| Formula | System | Theory | Remark | Result |
|---|---|---|---|---|
| gas-phase reaction InMe2(dmp) → InMe(dmp) + Me | dmp: 3-dimethylaminopropyl | r2SCAN-D4//PBE0-D3(BJ) | not checked against measurements | bond dissociation enthalpy at 298 K 247.5 kJ/mol |
| H/Ge(001)-(2×1) | band of the scissor of GeH2 bonded to two Ge (2 modes per cell) at the reacting site before the step H* + H* → H2(g) (with both atoms from the first of two neighbouring top atoms that aren't dimerised (GeH-H and GeH-H); each site atom also has an outer H), computational cell 2.6 nm² in area | DFT-PBEsol | not checked against measurements | infrared intensity (per cell, field normal to the surface) 17 km/mol |
| α-cristobalite SiO2(101) with a single-silanol density of 4.9 nm⁻² | band of the torsion of OH bonded to Si (one mode per cell) at the reacting site after the step O-SiH3* + H2O → O-SiH2(OH)* + H2 (earlier: SiH3(NiPr2) binds at O-H and loses NiPr2 as HNiPr2), computational cell 1.6 nm² in area | DFT-PBEsol | not checked against measurements; the product may have lower forms; less sure, as it couples to atoms that were held | infrared intensity (per cell, field normal to the surface) 27 km/mol |
| bare Co(0001) | ordered monolayer of the sulfonic acid C18H38O3S (R-SO3H → RSO3* + ½ H2, R = octadecyl), 3.81 molecules per nm², 1 per cell | r2SCAN+rVV10 on rev-vdW-DF2 geometries | not checked against measurements; uncertain by about 0.2 μB | change in the ferromagnetic slab's spin moment on coating 0.4 μB per molecule |
| gaseous FeI | name: iron monoiodide | binary-encounter-Bethe (BEB) theory on Hartree-Fock orbitals with an ωB97M-V threshold | not checked against measurements; Hartree-Fock's electronic state may differ from DFT's; a ground state's spin is unsure | total electron-impact ionization cross section at 8 eV 0.0769 Å²; total electron-impact ionization cross section at 10 eV 0.583 Å²; total electron-impact ionization cross section at 12 eV 1.89 Å²; total electron-impact ionization cross section at 15 eV 3.83 Å²; total electron-impact ionization cross section at 20 eV 6.05 Å²; total electron-impact ionization cross section at 30 eV 8.35 Å² |
| Ca/Hf co-substituted AlN in the layered hexagonal phase, kept flat, with cation-site fractions of 25% and 25%, respectively | cell and ions relaxed to zero stress, single Al24Ca12Hf12N48 SQS cell | HSE06 on r2SCAN+rVV10 geometries | not checked against measurements | highest filled level relative to the wurtzite phase's (aligned at the anions) 0.30 eV; lowest empty level relative to the wurtzite phase's (aligned at the anions) -0.37 eV |
| amorphous In-Ga-Zn oxide (In:Ga:Zn = 3:1:1) | In atom (neighbours O at 2.09, 2.09, 2.10, 2.16 and 2.21 Å; nearest metal Zn at 3.09 Å; 4.26 Å from the defect) at an O vacancy holding one H (charge 0; as H on metal; the missing O was bonded to 2 In, 1 Ga and 1 Zn; nearest metals In at 2.0 Å, In at 2.1 Å, In at 2.5 Å, Zn at 2.6 Å and Ga at 3.2 Å) | LAK on r2SCAN geometries | not checked against measurements; a learned potential made the glass; the isotropic part lacks core polarization; this form is never the stable one in HSE06 | isotropic ¹¹⁵In hyperfine coupling 33.8 MHz; principal ¹¹⁵In hyperfine value (smallest in size) 32.1 MHz; principal ¹¹⁵In hyperfine value (middle in size) 32.5 MHz; principal ¹¹⁵In hyperfine value (largest in size) 36.8 MHz |
| a-InGaZnO (In:Ga:Zn = 4:2:3) | In atom (bonded to 5 O at 2.12 to 2.36 Å), defect-free, melt-quenched sample 5 | DFT-r2SCAN | such values missed their lab check, which had only other elements; a learned potential made the glass | quadrupole coupling C_Q of ¹¹⁵In 268 MHz; field-gradient asymmetry η 0.55 |